orthorhombic SrBi2Nb2O9 by r²SCAN -> modulus of elasticity in shear 55 GPa, Young's modulus of elasticity 131 GPa
Sr2ZnGe2O7 [P-42_1m] by the study of doping limits (r²SCAN, against HSE06's band edges) -> E_CBM − E_pin for n-type doping 0.35 eV, VBM-referenced Fermi energy at the hole-doping limit 1.76 eV
(100) Li3Pb surface [Fm-3m] by r²SCAN -> surface energy σ 0.7 J/m²
MgHgZn2S4 [I-4] by r²SCAN -> theoretical density 4.62 g/cc, ΔE vs. competing phases 23 meV atom⁻¹, cohesive energy of the solid 3.05 eV/atom
ZrCo4Ga3 [R-3m] by r²SCAN -> formation energy -0.3 eV/atom
TlBSe3 [Cc] by r²SCAN+rVV10 -> theoretical density 6.25 g/cc, ΔE vs. competing phases -2 meV atom⁻¹, cohesive energy of the solid 3.64 eV/atom
CrPSe3 [C2/m] by r²SCAN+rVV10 -> theoretical density 4.82 g/cc, ΔE vs. competing phases 22 meV atom⁻¹, cohesive energy of the solid 3.53 eV/atom
Rb2TiAs2O8 [Pnma] by HSE -> theoretical lowest direct bandgap 5.74 eV
Gd3NCl6 [P-1] by HSE -> theoretical lowest direct bandgap 4.98 eV, theoretical energy gap including spin-orbit interaction 4.78 eV
AgCu2TaSe4 [P-42m] by a fit to the RPA's screening (on r²SCAN's bands) -> screening wave vector 1.22 Å⁻¹
Hg8Zn7TiO16 [C2/m] by r²SCANh -> net magnetization 0.0 Bohr magnetons per atom
stannite-type CuZn2GaS4 by HSE -> theoretical lowest direct bandgap 2.58 eV, theoretical density 4.18 g/cc, ΔE vs. competing phases 2 meV atom⁻¹
SrRh2Si2 [I4/mmm] by r²SCAN -> elongation of the equilibrium crystal shape 1, equilibrium morphology flatness 1.44, largest {hkl} Wulff area fraction 38 %, weighted surface energy of the Wulff shape 1.35 J/m², formation energy of a 5 nm nanoparticle -0.789 eV/atom, ECS sphericity 0.94
Ni5Ge [Cmme] by r²SCAN -> average volume per atom 11 Å³ per atom
8H-ZnS [P63mc], (21-30) surface by r²SCAN+rVV10 -> surface energy σ 0.8 J/m²
AgTaP2O6(P2O7) [P2_12_12_1] by an optimally tuned hybrid with spin-orbit coupling -> theoretical band gap Eg 5.9 eV
(001) Y7In3O2 surface [I4/mmm] by r²SCAN+rVV10 -> surface energy σ 0.9 J/m²
chalcopyrite BeGeAs2 by optB86b-vdW -> formation energy -0.2 eV/atom
Ti3Pd4Zn4 [Immm] by r²SCAN -> theoretical density 8.49 g/cc, ΔE vs. competing phases 38 meV atom⁻¹, cohesive energy of the solid 3.81 eV/atom, DOS at the Fermi level 0.23 per eV per atom
(11-24) BaGa(BO3)F2 surface [P6_3/m] by r²SCAN+rVV10 -> surface energy σ 1.1 J/m²
(021) ZrRhCu surface [Cmcm] by r²SCAN -> surface energy σ 1.9 J/m²
BaSr7Ta16O48 [Cm] by r²SCANh -> average volume per atom 13 Å³ per atom
Cu2MgSnSe4 [I-4] by r²SCAN+rVV10 -> net magnetization 0.0 Bohr magnetons per atom
TiCoP [Pnma] by r²SCAN -> B0 226 GPa